First-principles data

Task: estimate the PBE0-D3(BJ) on r2SCAN+rVV10 geometries result for one triplet O2 molecule in GeS2 glass (deepest energy well in a single cell, centered 3.1 Å from the closest atom of the undisturbed matrix, with a closest contact of 3.09 Å between O and S) (remark: not checked against measurements; a learned potential made the glass; the search can miss sites where the gas takes an electron or reacts).
Answer: incorporation energy E_inc (free-gas reference, negative means bound) -0.10 eV

Q: What does RPBE on rescaled r2SCAN geometries give for the bound F–vacancy pair, with the vacancy on the Si site, in NiSi2 (No. 225) (F with 1 Si and 1 Ni neighbors, including Si vacancy formation, chemical potentials from gaseous F2 for F and the pure element for Si) (remark: not checked against measurements)?
A: The dissolution energy neglecting zero-point vibrations is -0.62 eV and the ΔE_sol (with r2SCAN ZPE correction) is -0.59 eV.

Q: What does PBEsol on r2SCAN geometries give for the Rh_Ru defect in Ru (No. 194) (remark: not checked against measurements)?
A: The dissolution energy of Rh, referenced to bulk Rh is -0.02 eV.

Q: What does optB86b-vdW on r2SCAN geometries give for the Ru_Mo defect in Mo3Al (No. 223) (element-rich limits at μi = μi(pure element) or where a vacancy formation energy reaches zero, other compounds neglected) (remark: not checked against measurements)?
A: The dissolution energy of Ru from bulk Ru (Mo-rich) is 0.16 eV and the dissolution energy of Ru from bulk Ru (Al-rich) is -0.14 eV.

Q: What does PBEsol on r2SCAN geometries give for the Be_W defect in W (No. 229) (remark: not checked against measurements)?
A: The dissolution energy of Be, referenced to bulk Be is 1.06 eV.

Q: What does PBEsol on r2SCAN geometries give for an extra Ag atom in H-free amorphous silicon oxycarbide with 9% C (charge state 0, ground-state site in each structural model, averaged over models) (remark: not checked against measurements; the glass is a bond-switching model)?
A: The E_sol (ref. bulk Ag) is 2.83 eV and the solution energy relative to a free Ag atom is -0.26 eV.

Task: estimate the r2SCAN meta-GGA result for the Mo_Nb defect in NbAl3 (No. 139) (remark: not checked against measurements).
Answer: dissolution energy of Mo with elemental bulk Mo and Nb as reference states 0.43 eV

Task: estimate the RPBE on r2SCAN geometries result for the La_Zr defect in ZrN (No. 225) (element-rich limits at μi = μi(pure element) or where a vacancy formation energy reaches zero, other compounds neglected) (remark: not checked against measurements).
Answer: dissolution energy of La from bulk La (Zr-rich) 1.46 eV and dissolution energy of La from bulk La (N-rich) -0.51 eV

Q: What does optB86b-vdW on r2SCAN geometries give for the Hf_Ta defect in Ta2C (No. 164) (element-rich limits at μi = μi(pure element) or where a vacancy formation energy reaches zero, other compounds neglected) (remark: not checked against measurements)?
A: The dissolution energy of Hf from bulk Hf (Ta-rich) is -0.01 eV and the dissolution energy of Hf from bulk Hf (C-rich) is -1.01 eV.

Q: What does RPBE on r2SCAN geometries give for an interstitial vanadium atom in MoP (No. 187) (remark: not checked against measurements)?
A: The dissolution energy of V, referenced to bulk V is 4.89 eV.

Task: estimate the RPBE on r2SCAN geometries result for the Pt_C defect in HfC (No. 225) (remark: not checked against measurements).
Answer: solution energy of Pt relative to bulk Pt and diamond 3.76 eV

Q: What does PBEsol on r2SCAN geometries give for the Sn_Ti defect in Ti2AlC (No. 194) (remark: not checked against measurements)?
A: The dissolution energy of Sn with elemental bulk Sn and Ti as reference states is 3.40 eV.

Q: What does optB86b-vdW on r2SCAN geometries give for the W_Pt defect in PtAl2 (No. 225) (remark: not checked against measurements)?
A: The dissolution energy of W with elemental bulk W and Pt as reference states is 4.82 eV.

Q: What does r2SCAN+rVV10 on r2SCAN geometries give for an extra Fe atom in organosilicate glass (SiCOH) with two methyl groups to three Si (charge -1, Fermi level at mid-gap, mean over cells' lowest sites) (remark: not checked against measurements; the glass is a bond-switching model)?
A: The E_sol (ref. bulk Fe) is 5.44 eV and the solution energy relative to a free Fe atom is 0.55 eV.

Q: What does r2SCAN meta-GGA give for the Rh_C defect in NbC (No. 225) (remark: not checked against measurements)?
A: The solution energy of Rh relative to bulk Rh and diamond is 3.33 eV.

Task: estimate the r2SCAN meta-GGA result for La on Ru's site in RuTi (Pm-3m) (rich limits set by the pure elements or spontaneous vacancies, ignoring other compounds) (remark: not checked against measurements; may not be converged with the cell's size).
Answer: dissolution energy of La from bulk La (Ru-rich) 6.06 eV and dissolution energy of La from bulk La (Ti-rich) 4.36 eV

Task: estimate the r2SCAN meta-GGA result for the Hf_V defect in V2N (No. 162) (element-rich limits at μi = μi(pure element) or where a vacancy formation energy reaches zero, other compounds neglected) (remark: not checked against measurements).
Answer: dissolution energy of Hf from bulk Hf (V-rich) 0.37 eV and dissolution energy of Hf from bulk Hf (N-rich) -1.27 eV

Q: What does DD-PBE0 on r2SCAN geometries give for an extra W atom in amorphous SiOₓ with x = 1.5 (charge state +3, EF at midgap, averaged over the lowest-energy site of each cell) (remark: not checked against measurements; the glass is a bond-switching model; the glass settled further in some cells; charge or spin leaves the guest in some cells)?
A: The solution energy relative to a free W atom is 2.40 eV.

Q: What does r2SCAN on r2SCAN+rVV10 geometries give for one triplet O2 molecule in BSG oxide with a 4:15 B-to-Si atomic ratio (simulation cell Si30B8O72) (energetically preferred site in one glass model, centered 3.15 Å from the nearest atom of the unperturbed network, closest approach O–O at 3.07 Å) (remark: not checked against measurements; the glass is a bond-switching model; the search can miss sites where the gas takes an electron or reacts)?
A: The incorporation energy E_inc (free-gas reference, negative means bound) is -0.11 eV.

Q: What does RPBE on r2SCAN geometries give for the Mn_i defect in IrO2 (No. 136) (remark: not checked against measurements)?
A: The dissolution energy of Mn, referenced to bulk Mn is 1.47 eV.

Task: estimate the optB86b-vdW on r2SCAN geometries result for the Be_N defect in Nb2N (No. 162) (lowest-energy inequivalent site, rich limits bounded by the elemental phases or spontaneous vacancy formation, competing compounds not considered) (remark: not checked against measurements).
Answer: dissolution energy of Be from bulk Be (Nb-rich) 1.02 eV and dissolution energy of Be from bulk Be (N-rich) 4.17 eV

Q: What does optB86b-vdW on r2SCAN geometries give for the Hf_Ta defect in Ta5N6 (No. 193) (most stable of the symmetry-inequivalent sites) (remark: not checked against measurements)?
A: The dissolution energy of Hf with elemental bulk Hf and Ta as reference states is -1.78 eV.

Task: estimate the r2SCAN meta-GGA result for the In_Si defect in NbSi2 (No. 180) (remark: not checked against measurements).
Answer: dissolution energy of In with elemental bulk In and Si as reference states 1.75 eV

Task: estimate the PBEsol on rescaled r2SCAN geometries result for O trapped at a vacancy of Mo in MoSi2 (I4/mmm) (O next to 3 Si, including the vacancy's formation, O taken from H2O with release of H2, removed Mo referred to the pure element) (remark: not checked against measurements; vacancy energies converge slowly with the cell's size in this crystal).
Answer: dissolution energy neglecting zero-point vibrations 4.32 eV and ΔE_sol (with r2SCAN ZPE correction) 4.10 eV

Q: What does PBEsol on r2SCAN geometries give for the Cr_Ta defect in TiTaN2 (No. 141) (atomically ordered alloy) (remark: not checked against measurements)?
A: The dissolution energy of Cr with elemental bulk Cr and Ta as reference states is 1.55 eV.

Task: estimate the r2SCAN meta-GGA result for an additional tantalum atom in the amorphous SiO2 matrix (charge state +3, EF at midgap, averaged over the lowest-energy site of each cell) (remark: not checked against measurements; a learned potential made the glass).
Answer: E_sol (ref. bulk Ta) 6.52 eV and solution energy relative to a free Ta atom -1.40 eV

Task: estimate the r2SCAN meta-GGA result for Y on Ni's site in Ni2Si (Pnma) (the lowest of the inequivalent sites, rich limits set by the pure elements or spontaneous vacancies, ignoring other compounds) (remark: not checked against measurements).
Answer: dissolution energy of Y from bulk Y (Ni-rich) 2.16 eV and dissolution energy of Y from bulk Y (Si-rich) 1.37 eV

Task: estimate the r2SCAN meta-GGA result for an additional molybdenum atom in the amorphous Al3O3N matrix (charge state +3, EF at midgap, averaged over the lowest-energy site of each cell) (remark: not checked against measurements; a learned potential made the glass; the glass settled further in some cells).
Answer: E_sol (ref. bulk Mo) 4.35 eV and solution energy relative to a free Mo atom -1.27 eV

Task: estimate the PBEsol on rescaled r2SCAN geometries result for the bound Cl–vacancy pair, with the vacancy on the B site, in HfB2 (No. 191) (Cl coordinated by 1 B, vacancy formation energy included, Cl referenced to gas-phase Cl2 and removed B to elemental B) (remark: not checked against measurements).
Answer: dissolution energy neglecting zero-point vibrations 8.59 eV and ΔE_sol (with r2SCAN ZPE correction) 8.64 eV

Q: What does optB86b-vdW on r2SCAN geometries give for the Al_Ti defect in TiSi2 (No. 63) (remark: not checked against measurements)?
A: The dissolution energy of Al with elemental bulk Al and Ti as reference states is 3.62 eV.

Q: What does PBEsol on r2SCAN geometries give for the Ta_Rh defect in RhAl (No. 221) (remark: not checked against measurements)?
A: The dissolution energy of Ta with elemental bulk Ta and Rh as reference states is 3.39 eV.

Q: What does PBEsol on rescaled r2SCAN geometries give for the bound C–vacancy pair, with the vacancy on the N site, in TiN (No. 225) (C–Ti coordination number 6, E_f(V_N) included, reference states: diamond and elemental N) (remark: not checked against measurements)?
A: The dissolution energy neglecting zero-point vibrations is 1.83 eV.